Simulation summary

Compound, Symmetry, System, Method, Remark, ⁷⁵As isotropic hyperfine coupling constant a_iso [MHz], ⁷⁵As anisotropic HFCC (A∥ − A_iso)/2 [MHz]
zinc-blende GaAs, F-43m, "As on Ga's site next to interstitial H, charge 0, spin 1/2, about C3v symmetry, nucleus: As with 1 H at 1.56 Å and 3 As at 2.52 Å, part of the defect, 2.52 Å from the atom with the most spin", DD-PBE0 on HSE06 geometries, this charge is never the stable one; the isotropic part lacks core polarization, 2411, 22.2